interstitial O near the a-Al2O3/a-SiO2 interface, in a-Al2O3, 2.6 Å from interface 1, bonded to 1 Al + 1 Si for q = +1 and 1 Al + 1 Si for q = -2 by TASK (remark: one site in one model; includes a wider rearrangement of the stack; the defect moves or rebonds away from this site; not converged with the cell's size; its depth differs with its charge; the same calculation in HSE06 missed its lab check) → disproportionation energy U_eff for 2 D^q → D^(q+1) + D^(q−1), q = 0 -0.58 eV
clean Au(111), ordered monolayer of the carboxylic acid C12H22O2 (R-COOH → RCOO* + ½ H2, R = undec-10-enyl), areal density 3.92 nm⁻², 2-molecule supercell by rev-vdW-DF2 (remark: this kind of calculation missed its lab check; without the herringbone reconstruction) → monolayer thickness (top atom of the uncoated surface to top atom of the molecules, excluding H) 12.7 angstrom
α-cristobalite SiO2(101) with 4.9 single silanols per nm², reaction O-SiH3* + HCOOH → O-SiH2(O2CH)* + H2 (co-reactant's ligand exchange; following O-H* + SiH3(NiPr2) → O-SiH3* + HNiPr2; the grafted Si is bonded to one O of the surface), 1.63 nm² cell by HSE06-D3(BJ)//r2SCAN+rVV10 (remark: r2SCAN+rVV10 missed its lab check on barriers) → intrinsic activation energy (adsorbed state to transition state) 1.33 eV, TS energy relative to isolated reactants 0.58 eV, reverse barrier height measured from the adsorbed product state 1.40 eV
anatase titanium(IV) oxide, scandium substitutional on titanium, spin state with total moment 1 μB for defect charge 0 and 0 μB for defect charge -1 by HSE06 + one-dimensional multiphonon theory (remark: the same atoms are lower as another defect; the host also self-traps holes; from an extrapolated curve; near or past the s-wave limit, so it only shows fast capture; such values missed their lab check badly, and real capture can be far faster) → hole capture cross section by direct multiphonon emission at 300 K for the defect in charge state -1 1.7e-14 cm², hole capture cross section by direct multiphonon emission at 150 K for the defect in charge state -1 2.8e-14 cm², hole capture cross section by direct multiphonon emission at 450 K for the defect in charge state -1 1.3e-14 cm², hole capture coefficient Cp at 300 K by direct multiphonon capture, initial charge state -1 1.6e-07 cm³/s, thermal activation energy of σp near 300 K, hole capture by the defect in charge state -1 -0.02 eV
amorphous oxide with a metal composition of In:Ga:Zn = 1:1:2, Zn atom (bonded to 4 O and 1 H; to 4 O without the defect; 1.74 Å from the defect) at an O vacancy holding two H (charge +2; as one H on metal and a hydroxyl; the missing O was bonded to 1 In, 1 Ga and 2 Zn; nearest metals Zn at 2.0 Å, Zn at 2.0 Å, In at 2.2 Å, Ga at 2.4 Å and Zn at 3.4 Å) by HSE06 on r2SCAN geometries (remark: such values missed their lab check; a learned potential made the glass) → ⁶⁷Zn quadrupolar coupling constant C_Q 9.8 MHz
reaction Ir(MeCp)(chd)* → Ir(cyclo[CH2CHCHCHCHCH])(MeCp)* + H* on Ir(211) precovered with 1.6 (MeCp) per nm², 1.82 nm² cell, chd: 1,3-cyclohexadiene by r2SCAN+rVV10//rev-vdW-DF2 (remark: the same calculation in rev-vdW-DF2 missed its lab check on clean surfaces' barriers) → transition-state energy referenced to the vapor-phase reactant -3.02 eV
amorphous oxide with a metal composition of In:Ga:Zn = 1:2:1, Ga atom (bonded to 4 O at 1.81 to 1.88 Å), pristine, quenched model 8 by r2SCAN with semicore states (remark: such values missed their lab check; a learned potential made the glass) → ⁷¹Ga quadrupole coupling C_Q (eQV_zz/h) 25.2 MHz
a single Na adatom on W(110) by r2SCAN+rVV10 (remark: this method missed its lab check on barriers) → lowest hopping diffusion barrier 0.043 eV
reaction Sc(MeCp)3* → Sc(cyclo[C(CH2)CHCHCHCH])(MeCp)2* + H* on Sc/Si-terminated ScSi(010) (axes c < a < b) by rev-vdW-DF2 (remark: this method missed its lab check) → transition-state energy referenced to the vapor-phase reactant -1.05 eV
Hf(HF)(NH)F2* dissociation into Hf(NH)F2* and HF* on the Hf/N-terminated HfN(100) surface by harmonic transition-state theory on RPBE//rev-vdW-DF2 (remark: freeing the products takes more than this barrier; no saddle, as the path falls straight to the products; a reactant or product has no intact minimum) → lg(k_fwd/s⁻¹) at 200 °C 13.0, lg(k_fwd/s⁻¹) at 300 °C 13.1, lg(k_fwd/s⁻¹) at 400 °C 13.1
corundum (aluminum(III) oxide), defect pair of a calcium substitutional on aluminum and copper in an interstitial position, charge +1, spin 1/2, about C1 symmetry, nucleus: O with 4 Al at 1.88 to 2.09 Å and 1 Cu at 2.02 Å, 2.02 Å from the atom with the most spin by HSE06 → local p-channel spin population (PAW-sphere projection) 0.027 electrons
Mn diffusion along the Ru(0001)/Ti-terminated TiN(111) coincidence interface, 16:13 coincidence cell, rotation angle 13.9°, TiN strained by 0.3% and 0.3% by PBEsol (remark: the same calculation in r2SCAN missed its lab check; an idealized interface) → ΔE for moving the solute from its most stable bulk Ru site to the segregation site (negative = downhill) -0.09 eV